Simulation summary

InAlGa₂P₂Bi₂ (space group Amm2) by optB86b-vdW (remark: doubtful: it includes the strain energy of another functional's geometry) -> ΔH_mix relative to InGa₃P₂Bi₂ (Amm2) and InAl₃P₂Bi₂ (Amm2) 2.622 meV/atom